DFT results

compound	case	method	remark	result
amorphous SiO2 with 4.1 OH per 100 Å² of surface	reaction CHO2* + H2O → HCOOH + OH* at a full inhibitor layer of HCOOH (bound by HCOOH + OH* → CHO2* + H2O; 4.1 per nm²), 10 Pa gas pressure, 1.45 nm² cell	transition-state theory on ωB97M-V//r2SCAN+rVV10	r2SCAN+rVV10 missed its lab check on layers' densities and losses; one patch of a glass that a learned potential made; the reference surface relaxed to a lower form; the slab has a lower form	k_B T² d ln k/dT for the reaction from the adsorbed state at 250 °C 0.36 eV; decadic logarithm of the rate coefficient in s⁻¹ for reaction out of the adsorbed state at 250 °C 6.9; lg(k_rev/s⁻¹), T = 250 °C 5.5; activation energy from the local Arrhenius slope for gaseous product desorption at 250 °C 0.41 eV; log10 of the first-order rate constant for desorption of the gaseous product in s⁻¹ at 250 °C 12.2; log10 of the reaction probability at 250 °C -3.9
amorphous Si3N4 with surface densities of 4.3 NH2 and 4.3 NH per nm²	reaction N-H* + SiH2I2 → N-SiH2I* + HI, 10 Pa gas pressure, 1.16 nm² cell	transition-state theory on rev-vdW-DF2//r2SCAN+rVV10	this method missed its lab check on sticking probabilities; its edge-sharing tetrahedra may be unusually reactive; one patch of a glass that a learned potential made; the adsorbed molecule has a nearly broken bond; the slab has a lower form	k_B T² d ln k/dT for the reaction from the adsorbed state at 250 °C 0.40 eV; decadic logarithm of the rate coefficient in s⁻¹ for reaction out of the adsorbed state at 250 °C 7.9